{"formula": "O2SeSr4Te", "sg": "No. 38", "xc": "r2SCAN+D4", "remark": "doubtful: it includes the strain energy of another functional's geometry", "Sr2OTe–Sr2OSe mixing energy (Cmcm endmembers as reference) [meV per atom]": 8.404}